formula & symmetry & case & method & volume [Å³/atom] \\
\hline
InTe2 & P21/c & - & r²SCAN+rVV10 & 34.9 \\
MgBeMo2N4 & P3m1 & - & r2SCAN & 9.7 \\
Nb2CuB2 & P4/mbm & no spin & r2SCAN & 11.4 \\
KMoAsS & R3m & - & r²SCAN+rVV10 & 20.1 \\
AlTa3N6 & P-4m2 & - & r2SCAN & 11.4 \\
CoNi2Ge2 & Pmma & - & r2SCAN & 12.5 \\
BrF5 & Cmc21 & - & r²SCAN+rVV10 & 14.3 \\
MgAlPO & Pnma & - & r²SCAN+rVV10 & 15.0 \\